Calculated properties

DFT-r2SCAN predicts that a (11-26)-oriented surface of Rh3Y2Ge in No. 166 has a work function of 3.57 eV.